Simulation summary

DFT-PBEsol run on BiLiSe2 (R-3m) finished: density ρ = 6.630 g/cm³, avg. NN distance rNN = 2.829 Å, a = 4.080 Å, c-axis lattice parameter = 19.49 Å, ⟨d⟩ from the Li site to its 6 NNs = 2.796 Å
PET-MAD-S 1.6 (machine-learned potential) run on AgCsO (I4/mmm), -1% biaxial strain in the (001) plane (remark: without LO-TO splitting) finished: highest Γ-point phonon frequency = 496 cm^-1
DFT-PBEsol run on PtTiSi (Pnma), +1.6% biaxial strain in the (001) plane finished: strain-induced change in total energy = 7.944 meV per atom, mean in-plane stress σ∥ (positive = tensile) = 5.418 GPa
DFT-PBE run on PbFBr (P4/nmm), on the lattice of PbFCl finished: lowest optical phonon frequency at Γ (imaginary shown as negative) = 48.71 cm^-1, direction-averaged optical dielectric constant = 5.486, polarization-averaged long-wavelength refractive index = 2.342